First-principles data

- tetragonal intermetallic HfPd (space group #129): PET-OMat-S (machine-learned potential) atomic volume 18.4 Å^3/atom